Calculated properties

At the PBEsol level, intermetallic PdGa<sub>3</sub>Sn(010) (#11) (t<sub>film</sub> = 5.8 Å) shows a vacuum work function of 4.4 eV.
At the r2SCAN+rVV10 level, intermetallic Ru<sub>4</sub>AuAl<sub>5</sub>(101) (#123) (t<sub>film</sub> = 8.9 Å) shows a near-Fermi-level density of states (DOS, window half-width ≈ 0.2 eV) of 0.541 states/eV per atom.
According to r2SCAN+rVV10, yttrium iron carbide (Y<sub>2</sub>FeC<sub>2</sub>) (#12) has a near-Fermi-level density of states (DOS, window half-width ≈ 0.4 eV) of 0.476 states/eV per atom, a spin polarization near the Fermi level of -22.44 % and a largest local spin magnetic moment μ<sub>spin</sub> of 1.914 μB.
At the r²SCAN level, intermetallic IrRh<sub>3</sub>(111) (#221) (t<sub>film</sub> = 8.8 Å) shows a mean nearest-neighbour distance of 2.655 angstrom, a distance between the top and bottom atomic planes of the slab of 6.487 angstrom and a minimum interatomic distance of 2.651 angstrom.
At the PBEsol level, intermetallic Nb<sub>5</sub>In<sub>2</sub>(100) (#12) (t<sub>film</sub> = 9.9 Å) shows a surface energy per unit area of 2.1 J m⁻².
At the r2SCAN+rVV10 level, the (0001) surface of Au2Cu3 (R-3m) (14.3 Å film) shows a near-Fermi-level density of states (DOS, window half-width ≈ 0.2 eV) of 0.303 states/eV per atom.
At the PBEsol level, intermetallic TiAgAl<sub>2</sub> (#99) shows a θ<sub>D</sub> from elastic constants of 331.1 K.
At the PBEsol level, Ba3SrBi4O10 (Pmc21) shows a cell volume per atom of 20 Å3/atom.
At the HISS level, intermetallic Ti<sub>3</sub>TaNb(110) (#12) (t<sub>film</sub> = 6.4 Å) shows a calculated E<sub>gap</sub> of 0.0 eV.
According to r²SCAN, intermetallic NiAu<sub>2</sub>Zn<sub>3</sub>(110) (#123) (t<sub>film</sub> = 8.5 Å) has a mean nearest-neighbour distance of 2.556 angstrom, a distance between the top and bottom atomic planes of the slab of 6.464 angstrom and a minimum interatomic distance of 2.387 angstrom.
At the r²SCAN level, a film with its surfaces parallel to the (110) planes of intermetallic RuPtNi<sub>2</sub>Al<sub>2</sub> (roughly 8 Å in thickness, outermost Al sites occupied by Ge) shows a calculated E<sub>gap</sub> of 0.0 eV.
At the PBEsol level, intermetallic AgPd<sub>4</sub>Sn (#146) shows a polycrystalline longitudinal sound velocity of 4.526 km s⁻¹, a transverse elastic wave velocity in the polycrystal of 2.063 km s⁻¹ and a θ<sub>D</sub> from elastic constants of 276.8 K.
At the PBEsol level, intermetallic Pt<sub>5</sub>Ag (#65) shows a bulk modulus B of 255 GPa.
According to HSE06, Sr4Ni4Sn7Si (Cm) has a calculated E<sub>gap</sub> of 0.0 eV.
According to HSE06, AuAsTe<sub>4</sub>(010) (#12) (t<sub>film</sub> = 6.3 Å) has a calculated smallest direct gap of 0.277 eV.
According to MACE-MPA-0 (machine-learned potential), Fe substituting for Co (9-fold site) in Y6Co2Zn (Immm) (1 in 8) has an energy of substitution of 0.6 eV.
At the HSE06 level, neutral Fe on the Cr site in intermetallic Ta<sub>2</sub>CrFe<sub>3</sub> (#166) (24 atoms per supercell) shows a near-Fermi-level density of states (DOS, window half-width ≈ 0.4 eV) of 0.439 states/eV per atom, a spin polarization near the Fermi level of 43.02 %, a total magnetization of the cell of 34.1 μB and a largest local spin magnetic moment μ<sub>spin</sub> of 2.923 μB.
At the r2SCAN+rVV10 level, HfMo3Se2Te6 (P3m1) shows a lattice constant a of 3.565 angstrom and a c of 27.76 angstrom.
According to rev-vdW-DF2, HfTiTe3Se (P1) has a cell volume per atom of 27 Å3/atom.
According to HSE06, Se at the S position (next to 2 In, 3 Na and 1 Tl) in sodium thallium indium sulfide (Na<sub>2</sub>TlInS<sub>4</sub>) (#10) (1/16 substitution) has a calculated largest spacing between adjacent energy levels near the Fermi level of 1.553 eV and a calculated highest occupied to lowest unoccupied eigenvalue gap of 1.553 eV.
According to MACE-MPA-0 (machine-learned potential), intermetallic TaMnNi<sub>6</sub> (#123) has a bulk modulus B of 217 GPa.
According to HISS, yttrium rhodium gallium silicide (YRh<sub>2</sub>GaSi) (#129) has a near-Fermi-level density of states (DOS, window half-width ≈ 0.4 eV) of 0.430 states/eV per atom.
At the r2SCAN+D3(BJ)-ATM level, tantalum vanadium tin selenide (TaVSn<sub>2</sub>Se<sub>8</sub>) (#2) shows a magnetic moment per atom of 0.2 Bohr magnetons per atom.
According to r²SCAN, intermetallic Pt<sub>3</sub>In<sub>8</sub>Ga (#221) has a lattice constant a of 6.448 angstrom, a crystallographic density D<sub>x</sub> of 9.748 g cm⁻³, a mean nearest-neighbour distance of 2.781 angstrom and a minimum interatomic distance of 2.776 angstrom.
At the PBEsol+D3(BJ) level, a film with its surfaces parallel to the (100) planes of lead cadmium telluride (Pb<sub>4</sub>CdTe<sub>5</sub>) (≈8-Å-thick layer, film plane {322} in the underlying cubic frame, outermost Te exchanged for S) shows an ionization potential of 4.6 eV.
According to r2SCAN+SOC, calcium silver bismuth antimonide (Ca<sub>4</sub>Ag<sub>16</sub>BiSb<sub>3</sub>) (#215) (remark: doubtful: it includes the strain energy of another functional's geometry) has a mixing energy relative to CaAg<sub>4</sub>Bi and CaAg<sub>4</sub>Sb in the F-43m structure of -1.192 meV atom⁻¹.
At the optB88-vdW level, hafnium zirconium vanadium nitride (Hf<sub>3</sub>Zr<sub>2</sub>V<sub>3</sub>N<sub>8</sub>) (#160) (remark: doubtful: it includes the strain energy of another functional's geometry) shows a formation energy from the elements of -1.6 eV per atom.
According to HSE06, the (10-10) face of scandium osmium germanide (ScOsGe) (#189) (t<sub>film</sub> = 6.0 Å) has a calculated E<sub>gap</sub> of 0.0 eV.
At the rVV10 level, TaSnS3Se (P3m1) shows a near-Fermi-level density of states (DOS, window half-width ≈ 0.4 eV) of 0.337 states/eV per atom.
At the OFR2 level, Bi at the Sn position in intermetallic U<sub>2</sub>Ru<sub>2</sub>Sn (#127) (1/6 substitution) (remark: doubtful: it includes the strain energy of another functional's geometry) shows an energy of substitution of 0.6 eV.
According to vdW-DF3-opt2, Ga at the Sn position in intermetallic Ba<sub>3</sub>Rh<sub>4</sub>Sn<sub>4</sub> (#121) (1/12 substitution) has a near-Fermi-level density of states (DOS, window half-width ≈ 0.4 eV) of 0.591 states/eV per atom.
According to r²SCAN, a film with its surfaces parallel to the (100) planes of intermetallic Y<sub>4</sub>Ru<sub>3</sub>Ni (around 7 Å thick, {110} surface in the parent cubic setting) has a vacuum work function of 3.8 eV.